Calculated properties

r2SCAN predicts that Nb4NiSi [I422] has a reflectance at 450 nm of 53 %, a reflectance at 550 nm of 56 %, a reflectance at 633 nm of 52 % and a reflectance at 650 nm of 53 %.
r2SCAN gives V6BC3 [P21/m] a reflectance at 450 nm of 51 %, a reflectance at 550 nm of 55 %, a reflectance at 633 nm of 57 % and a reflectance at 650 nm of 57 %.
r2SCAN gives ordered Pt3In0.75Ga0.25 [P4/mmm] a reflectance at 450 nm of 61 %, a reflectance at 550 nm of 69 %, a reflectance at 633 nm of 63 % and a reflectance at 650 nm of 62 %.
r2SCAN gives Nb2Ni3Ir3 [Pmmm] a reflectance at 450 nm of 62 %, a reflectance at 550 nm of 64 %, a reflectance at 633 nm of 64 % and a reflectance at 650 nm of 64 %.
r2SCAN predicts that SmNi4Sn2 [I4/mcm] has a reflectance at 450 nm of 43 %, a reflectance at 550 nm of 45 %, a reflectance at 633 nm of 51 % and a reflectance at 650 nm of 52 %.
r2SCAN gives Y2Pt9Bi [P4/mmm] a reflectance at 450 nm of 61 %, a reflectance at 550 nm of 54 %, a reflectance at 633 nm of 54 % and a reflectance at 650 nm of 54 %.
r2SCAN predicts that NbRh6In5 [Cmmm] has a reflectance at 450 nm of 55 %, a reflectance at 550 nm of 56 %, a reflectance at 633 nm of 55 % and a reflectance at 650 nm of 54 %.
r²SCAN+rVV10 gives K2PdVSe4 [Fddd] a reflectance at 450 nm of 28 %, a reflectance at 550 nm of 29 %, a reflectance at 633 nm of 28 % and a reflectance at 650 nm of 29 %.